{"formula": "hafnium disilicide", "sg": "Cmcm", "case": "free-standing 3.89 nm thick (010) film, 26 atomic layers thick, terminated on each side by Si 2.10 Å above the next Hf plane before relaxation, current in the [001] direction at 300 K", "xc": "PBEsol on rescaled r2SCAN geometries", "remark": "not checked against measurements", "G_ball/W [G₀/nm]": 20.4, "conductance per unit cross-section in the ballistic limit [×10¹⁵ S/m²]": 0.409, "ballistic conductance per unit area relative to bulk": 0.970, "conductivity normalised by its bulk value at the same constant τ": 0.888}
{"formula": "TiSi2", "sg": "Fddd", "case": "free-standing 0.62 nm thick (010) film, with a the shortest axis and c the longest, 9 atomic layers, both faces Si-terminated and cut 0.72 Å above the next Ti layer, with 4.9 H atoms/nm² adsorbed in an ordered layer on the top face, 300 K, current along [10-1]", "xc": "DFT-r2SCAN", "remark": "not checked against measurements", "G_ball/W [G₀/nm]": 2.59, "conductance per unit cross-section in the ballistic limit [×10¹⁵ S/m²]": 0.325, "ballistic conductance per unit area relative to bulk": 0.558, "conductivity normalised by its bulk value at the same constant τ": 0.262, "ballistic conductance normalized to the clean-film value in the same crystallographic direction": 0.700}
{"formula": "tungsten carbide", "sg": "P-6m2", "case": "free-standing 1.28 nm thick (0001) film, 9-atomic-layer slab, W termination on both surfaces, ordered Cl overlayer adsorbed on the upper one at a coverage of 6.8 atoms/nm², 300 K, current ∥ [1-100]", "xc": "PBEsol + non-self-consistent spin-orbit coupling on rescaled r2SCAN geometries", "remark": "not checked against measurements; the adsorbed atoms are so close that they probably repel and overlap", "G_ball/W [G₀/nm]": 6.43, "conductance per unit cross-section in the ballistic limit [×10¹⁵ S/m²]": 0.391, "ballistic conductance per unit area relative to bulk": 1.31, "conductivity normalised by its bulk value at the same constant τ": 1.06, "ballistic conductance normalized to the clean-film value in the same crystallographic direction": 0.912}
{"formula": "WSi2", "sg": "I4/mmm", "case": "free-standing 3.12 nm thick (001) film, 24 atomic layers, both faces Si-terminated and cut 1.29 Å above the next W layer, 300 K, current along [110]", "xc": "PBEsol + non-self-consistent spin-orbit coupling on rescaled r2SCAN geometries", "remark": "not checked against measurements", "width-normalized ballistic conductance at ΔE_F = -0.2 eV [G₀/nm]": 10.3, "width-normalized ballistic conductance at ΔE_F = -0.1 eV [G₀/nm]": 7.70, "width-normalized ballistic conductance at ΔE_F = +0.1 eV [G₀/nm]": 9.77, "width-normalized ballistic conductance at ΔE_F = +0.2 eV [G₀/nm]": 11.2}
{"formula": "Ni2Al3", "sg": "P-3m1", "case": "free-standing 0.4 nm thick (11-20) film, 2 atomic layers, 300 K, current along [1-100]", "xc": "RPBE on rescaled r2SCAN geometries", "remark": "not checked against measurements", "width-normalized ballistic conductance at ΔE_F = -0.2 eV [G₀/nm]": 6.18, "width-normalized ballistic conductance at ΔE_F = -0.1 eV [G₀/nm]": 6.22, "width-normalized ballistic conductance at ΔE_F = +0.1 eV [G₀/nm]": 5.04, "width-normalized ballistic conductance at ΔE_F = +0.2 eV [G₀/nm]": 4.51}
{"formula": "tantalum nitride", "sg": "P-6m2", "case": "free-standing 1.3 nm thick (0001) film, 9-atomic-layer slab, Ta termination on both surfaces, ordered F overlayer adsorbed on the upper one at a coverage of 6.7 atoms/nm², 300 K, current ∥ [11-20]", "xc": "PBEsol + non-self-consistent spin-orbit coupling on rescaled r2SCAN geometries", "remark": "not checked against measurements; a slightly lower magnetic state may exist", "G_ball/W [G₀/nm]": 4.62, "conductance per unit cross-section in the ballistic limit [×10¹⁵ S/m²]": 0.277, "ballistic conductance per unit area relative to bulk": 14.6, "conductivity normalised by its bulk value at the same constant τ": 13.5}
{"formula": "osmium monosilicide", "sg": "Pm-3m", "case": "free-standing 1.1 nm thick (111) film, 13-atomic-layer slab, Si termination on both surfaces, 300 K, current ∥ [1-21]", "xc": "PBEsol on rescaled r2SCAN geometries", "remark": "not checked against measurements", "G_ball/W [G₀/nm]": 8.75, "conductance per unit cross-section in the ballistic limit [×10¹⁵ S/m²]": 0.615, "ballistic conductance per unit area relative to bulk": 1.29, "conductivity normalised by its bulk value at the same constant τ": 0.913}
{"formula": "hafnium nitride", "sg": "Fm-3m", "case": "free-standing 2.25 nm thick (100) film, number of atomic layers: 10, T: 300 K, transport axis: [011]", "xc": "RPBE on rescaled r2SCAN geometries", "remark": "not checked against measurements", "G_ball/W [G₀/nm]": 29.8, "conductance per unit cross-section in the ballistic limit [×10¹⁵ S/m²]": 1.01, "ballistic conductance per unit area relative to bulk": 0.895, "conductivity normalised by its bulk value at the same constant τ": 0.789}
{"formula": "Pt2Al3", "sg": "P-3m1", "case": "free-standing 0.52 nm thick (0001) film, 5 atomic layers thick, terminated on each side by Al 0.97 Å above the next Pt plane before relaxation, current in the [11-20] direction at 300 K", "xc": "DFT-r2SCAN", "remark": "not checked against measurements", "width-normalized ballistic conductance at ΔE_F = -0.2 eV [G₀/nm]": 4.15, "width-normalized ballistic conductance at ΔE_F = -0.1 eV [G₀/nm]": 4.95, "width-normalized ballistic conductance at ΔE_F = +0.1 eV [G₀/nm]": 3.30, "width-normalized ballistic conductance at ΔE_F = +0.2 eV [G₀/nm]": 2.65}
{"formula": "Ag", "sg": "Fm-3m", "case": "free-standing 1.19 nm thick (111) film, 5 atomic layers, with 6.9 H atoms/nm² adsorbed in an ordered layer on the top face, 300 K, current along [1-21]", "xc": "RPBE on rescaled r2SCAN geometries", "remark": "not checked against measurements", "width-normalized ballistic conductance at ΔE_F = -0.2 eV [G₀/nm]": 10.2, "width-normalized ballistic conductance at ΔE_F = -0.1 eV [G₀/nm]": 9.67, "width-normalized ballistic conductance at ΔE_F = +0.1 eV [G₀/nm]": 9.88, "width-normalized ballistic conductance at ΔE_F = +0.2 eV [G₀/nm]": 9.96}
{"formula": "Cu2Al3", "sg": "P-3m1", "case": "free-standing 0.61 nm thick (11-20) film, 3 atomic layers, 300 K, current along [1-100]", "xc": "RPBE on rescaled r2SCAN geometries", "remark": "not checked against measurements", "G_ball/W [G₀/nm]": 5.74, "conductance per unit cross-section in the ballistic limit [×10¹⁵ S/m²]": 0.710, "ballistic conductance per unit area relative to bulk": 1.15, "conductivity normalised by its bulk value at the same constant τ": 1.03}
{"formula": "MoP", "sg": "P-6m2", "case": "free-standing 0.65 nm thick (11-20) film, 4 atomic layers, with 5.6 N atoms/nm² adsorbed in an ordered layer on the top face, 300 K, current along [1-100]", "xc": "PBEsol on rescaled r2SCAN geometries", "remark": "not checked against measurements; functionals differ widely on its moments", "G_ball/W [G₀/nm]": 3.10, "conductance per unit cross-section in the ballistic limit [×10¹⁵ S/m²]": 0.374, "ballistic conductance per unit area relative to bulk": 0.603, "conductivity normalised by its bulk value at the same constant τ": 0.198, "percentage of ballistic conductance carried by majority-spin electrons [%]": 47, "ballistic conductance normalized to the clean-film value in the same crystallographic direction": 0.960}
{"formula": "palladium monosilicide", "sg": "Pnma", "case": "free-standing 0.69 nm thick (010) film, number of atomic layers: 4, T: 300 K, transport axis: [100]", "xc": "PBEsol + non-self-consistent spin-orbit coupling on rescaled r2SCAN geometries", "remark": "not checked against measurements", "G_ball/W [G₀/nm]": 5.13, "conductance per unit cross-section in the ballistic limit [×10¹⁵ S/m²]": 0.580, "ballistic conductance per unit area relative to bulk": 0.964, "conductivity normalised by its bulk value at the same constant τ": 0.711}
{"formula": "Ru2Al3", "sg": "I4/mmm", "case": "free-standing 1.43 nm thick (001) film, 10 atomic layers thick, terminated on each side by Al 1.26 Å above the next Ru plane before relaxation, current in the [110] direction at 300 K", "xc": "PBEsol + non-self-consistent spin-orbit coupling on rescaled r2SCAN geometries", "remark": "not checked against measurements", "G_ball/W [G₀/nm]": 8.92, "conductance per unit cross-section in the ballistic limit [×10¹⁵ S/m²]": 0.484, "ballistic conductance per unit area relative to bulk": 0.949, "conductivity normalised by its bulk value at the same constant τ": 1.12}
{"formula": "molybdenum disilicide", "sg": "I4/mmm", "case": "free-standing 2.27 nm thick (110) film, number of atomic layers: 10, T: 300 K, transport axis: [1-1-1]", "xc": "PBEsol + non-self-consistent spin-orbit coupling on rescaled r2SCAN geometries", "remark": "not checked against measurements", "width-normalized ballistic conductance at ΔE_F = -0.2 eV [G₀/nm]": 5.99, "width-normalized ballistic conductance at ΔE_F = -0.1 eV [G₀/nm]": 5.67, "width-normalized ballistic conductance at ΔE_F = +0.1 eV [G₀/nm]": 8.53, "width-normalized ballistic conductance at ΔE_F = +0.2 eV [G₀/nm]": 7.94}
{"formula": "Ta2N", "sg": "P-3m1", "case": "free-standing 0.98 nm thick (0001) film, 6 atomic layers, both faces Ta-terminated and cut 1.26 Å above the next N layer, 300 K, current along [11-20]", "xc": "DFT-r2SCAN", "remark": "not checked against measurements", "width-normalized ballistic conductance at ΔE_F = -0.2 eV [G₀/nm]": 7.55, "width-normalized ballistic conductance at ΔE_F = -0.1 eV [G₀/nm]": 6.52, "width-normalized ballistic conductance at ΔE_F = +0.1 eV [G₀/nm]": 7.57, "width-normalized ballistic conductance at ΔE_F = +0.2 eV [G₀/nm]": 6.70}
{"formula": "OsAl", "sg": "Pm-3m", "case": "free-standing 0.78 nm thick (111) film, 9 atomic layers, both faces Al-terminated, 300 K, current along [10-1]", "xc": "RPBE on rescaled r2SCAN geometries", "remark": "not checked against measurements", "G_ball/W [G₀/nm]": 7.63, "conductance per unit cross-section in the ballistic limit [×10¹⁵ S/m²]": 0.750, "ballistic conductance per unit area relative to bulk": 0.563, "conductivity normalised by its bulk value at the same constant τ": 0.260}
{"formula": "ditantalum silicide", "sg": "I4/mcm", "case": "free-standing 1.16 nm thick (110) film, 11 atomic layers thick, terminated on each side by Ta 0.75 Å above the next Si plane before relaxation, current in the [001] direction at 300 K", "xc": "PBEsol + non-self-consistent spin-orbit coupling on rescaled r2SCAN geometries", "remark": "not checked against measurements", "width-normalized ballistic conductance at ΔE_F = -0.2 eV [G₀/nm]": 7.55, "width-normalized ballistic conductance at ΔE_F = -0.1 eV [G₀/nm]": 8.71, "width-normalized ballistic conductance at ΔE_F = +0.1 eV [G₀/nm]": 8.01, "width-normalized ballistic conductance at ΔE_F = +0.2 eV [G₀/nm]": 7.21}
{"formula": "scandium trialuminide", "sg": "Pm-3m", "case": "free-standing 1.3 nm thick (110) film, 9-atomic-layer slab, Al termination on both surfaces, ordered H overlayer adsorbed on the upper one at a coverage of 4.2 atoms/nm², 300 K, current ∥ [1-10]", "xc": "RPBE on rescaled r2SCAN geometries", "remark": "not checked against measurements", "width-normalized ballistic conductance at ΔE_F = -0.2 eV [G₀/nm]": 7.50, "width-normalized ballistic conductance at ΔE_F = -0.1 eV [G₀/nm]": 7.98, "width-normalized ballistic conductance at ΔE_F = +0.1 eV [G₀/nm]": 7.63, "width-normalized ballistic conductance at ΔE_F = +0.2 eV [G₀/nm]": 7.58}
{"formula": "Cu3Al", "sg": "Pmmn", "case": "free-standing 0.64 nm thick (010) film, [001] transport at 300 K, Al/Cu-terminated on both sides, 5 atomic layers, axes chosen so that a is shorter than b", "xc": "DFT-r2SCAN", "remark": "not checked against measurements", "width-normalized ballistic conductance at ΔE_F = -0.2 eV [G₀/nm]": 8.38, "width-normalized ballistic conductance at ΔE_F = -0.1 eV [G₀/nm]": 8.51, "width-normalized ballistic conductance at ΔE_F = +0.1 eV [G₀/nm]": 7.11, "width-normalized ballistic conductance at ΔE_F = +0.2 eV [G₀/nm]": 7.30}
{"formula": "NbSi2", "sg": "P6222", "case": "free-standing 1.32 nm thick (0001) film, 6 atomic layers, 300 K, current along [10-10]", "xc": "PBEsol on rescaled r2SCAN geometries", "remark": "not checked against measurements", "G_ball/W [G₀/nm]": 7.36, "conductance per unit cross-section in the ballistic limit [×10¹⁵ S/m²]": 0.435, "ballistic conductance per unit area relative to bulk": 1.25, "conductivity normalised by its bulk value at the same constant τ": 0.881}
{"formula": "cobalt monosilicide", "sg": "P213", "case": "free-standing 1.75 nm thick (100) film, 32-atomic-layer slab, both sides Co/Si-terminated and cleaved 0.87 Å above the next Co/Si plane, top side covered by an ordered H overlayer (5.2 atoms nm⁻²), at 300 K, current parallel to the more conductive in-plane <100> axis", "xc": "PBEsol on rescaled r2SCAN geometries", "remark": "not checked against measurements; functionals differ widely on its moments", "G_ball/W [G₀/nm]": 4.97, "conductance per unit cross-section in the ballistic limit [×10¹⁵ S/m²]": 0.219, "ballistic conductance per unit area relative to bulk": 2.90, "conductivity normalised by its bulk value at the same constant τ": 2.34, "percentage of ballistic conductance carried by majority-spin electrons [%]": 48, "ballistic conductance normalized to the clean-film value in the same crystallographic direction": 0.873}
{"formula": "Ru2Si", "sg": "Pnma", "case": "free-standing 0.2 nm thick (010) film, 1 monolayer, 300 K, transport along [100]", "xc": "PBEsol on rescaled r2SCAN geometries", "remark": "not checked against measurements", "G_ball/W [G₀/nm]": 3.43, "conductance per unit cross-section in the ballistic limit [×10¹⁵ S/m²]": 1.33, "ballistic conductance per unit area relative to bulk": 2.58, "conductivity normalised by its bulk value at the same constant τ": 5.37, "percentage of ballistic conductance carried by majority-spin electrons [%]": 46}
{"formula": "Al3Ir", "sg": "P63/mmc", "case": "free-standing 0.21 nm thick (11-20) film, 1 monolayer, 300 K, transport along [1-100]", "xc": "PBEsol on rescaled r2SCAN geometries", "remark": "not checked against measurements; partly reconstructed from the ideal cut", "width-normalized ballistic conductance at ΔE_F = -0.2 eV [G₀/nm]": 1.78, "width-normalized ballistic conductance at ΔE_F = -0.1 eV [G₀/nm]": 2.87, "width-normalized ballistic conductance at ΔE_F = +0.1 eV [G₀/nm]": 2.12, "width-normalized ballistic conductance at ΔE_F = +0.2 eV [G₀/nm]": 2.04}
{"formula": "platinum", "sg": "Fm-3m", "case": "free-standing 1.13 nm thick (111) film, 5 atomic planes, ordered array of 7.5 F adatoms per nm² on the upper surface, at 300 K, current flow in the [1-21] direction", "xc": "RPBE on rescaled PBEsol geometries", "remark": "not checked against measurements", "G_ball/W [G₀/nm]": 22.1, "conductance per unit cross-section in the ballistic limit [×10¹⁵ S/m²]": 1.48, "ballistic conductance per unit area relative to bulk": 0.726, "conductivity normalised by its bulk value at the same constant τ": 0.493, "ballistic conductance normalized to the clean-film value in the same crystallographic direction": 0.836}
{"formula": "niobium", "sg": "Im-3m", "case": "free-standing 1.17 nm thick (110) film, 5 atomic planes, ordered array of 6.4 O adatoms per nm² on the upper surface, at 300 K, current flow in the [1-1-1] direction", "xc": "PBEsol on rescaled r2SCAN geometries", "remark": "not checked against measurements", "G_ball/W [G₀/nm]": 16.1, "conductance per unit cross-section in the ballistic limit [×10¹⁵ S/m²]": 1.07, "ballistic conductance per unit area relative to bulk": 0.559, "conductivity normalised by its bulk value at the same constant τ": 0.333, "ballistic conductance normalized to the clean-film value in the same crystallographic direction": 0.774}
{"formula": "ditungsten nitride", "sg": "I41/amd", "case": "free-standing 1.18 nm thick (001) film, 18 atomic layers, W planes terminating both faces, slab boundary 0.14 Å above the next N layer, 300 K, current along the in-plane ⟨100⟩ axis of lower conductance", "xc": "DFT-r2SCAN", "remark": "not checked against measurements", "width-normalized ballistic conductance at ΔE_F = -0.2 eV [G₀/nm]": 9.74, "width-normalized ballistic conductance at ΔE_F = -0.1 eV [G₀/nm]": 9.31, "width-normalized ballistic conductance at ΔE_F = +0.1 eV [G₀/nm]": 8.57, "width-normalized ballistic conductance at ΔE_F = +0.2 eV [G₀/nm]": 7.83}
{"formula": "ScAl", "sg": "Pm-3m", "case": "free-standing 0.49 nm thick (111) film, 5-atomic-layer slab, Al termination on both surfaces, 300 K, current ∥ [10-1]", "xc": "RPBE on rescaled r2SCAN geometries", "remark": "not checked against measurements; partly reconstructed from the ideal cut; functionals differ widely on its moments", "G_ball/W [G₀/nm]": 3.52, "conductance per unit cross-section in the ballistic limit [×10¹⁵ S/m²]": 0.554, "ballistic conductance per unit area relative to bulk": 1.43, "conductivity normalised by its bulk value at the same constant τ": 0.862}
{"formula": "PtAl", "sg": "P213", "case": "free-standing 1.22 nm thick (100) film, 10-atomic-layer slab, both sides Al/Pt-terminated and cleaved 0.92 Å above the next Al/Pt plane, top side covered by an ordered F overlayer (4.2 atoms nm⁻²), at 300 K, current parallel to the more conductive in-plane <100> axis", "xc": "DFT-r2SCAN", "remark": "not checked against measurements", "width-normalized ballistic conductance at ΔE_F = -0.2 eV [G₀/nm]": 5.26, "width-normalized ballistic conductance at ΔE_F = -0.1 eV [G₀/nm]": 3.63, "width-normalized ballistic conductance at ΔE_F = +0.1 eV [G₀/nm]": 4.39, "width-normalized ballistic conductance at ΔE_F = +0.2 eV [G₀/nm]": 4.42}
{"formula": "rhenium", "sg": "P63/mmc", "case": "free-standing 0.89 nm thick (0001) film, number of atomic layers: 4, T: 300 K, transport axis: [1-100]", "xc": "DFT-r2SCAN", "remark": "not checked against measurements", "G_ball/W [G₀/nm]": 12.6, "conductance per unit cross-section in the ballistic limit [×10¹⁵ S/m²]": 1.10, "ballistic conductance per unit area relative to bulk": 0.986, "conductivity normalised by its bulk value at the same constant τ": 1.22}
{"formula": "niobium arsenide", "sg": "I41md", "case": "free-standing 0.69 nm thick (100) film, 4 atomic planes, ordered array of 2.4 Cl adatoms per nm² on the upper surface, at 300 K, current flow in the [001] direction", "xc": "RPBE on rescaled r2SCAN geometries", "remark": "not checked against measurements; a slightly lower magnetic state may exist", "width-normalized ballistic conductance at ΔE_F = -0.2 eV [G₀/nm]": 0.820, "width-normalized ballistic conductance at ΔE_F = -0.1 eV [G₀/nm]": 1.36, "width-normalized ballistic conductance at ΔE_F = +0.1 eV [G₀/nm]": 1.58, "width-normalized ballistic conductance at ΔE_F = +0.2 eV [G₀/nm]": 1.50}
{"formula": "titanium nitride", "sg": "Fm-3m", "case": "free-standing 1.06 nm thick (100) film, 5 atomic planes, ordered array of 5.6 O adatoms per nm² on the upper surface, at 300 K, current flow in the [011] direction", "xc": "DFT-r2SCAN", "remark": "not checked against measurements; partly reconstructed from the ideal cut", "G_ball/W [G₀/nm]": 13.0, "conductance per unit cross-section in the ballistic limit [×10¹⁵ S/m²]": 0.948, "ballistic conductance per unit area relative to bulk": 0.755, "conductivity normalised by its bulk value at the same constant τ": 0.643, "ballistic conductance normalized to the clean-film value in the same crystallographic direction": 0.742}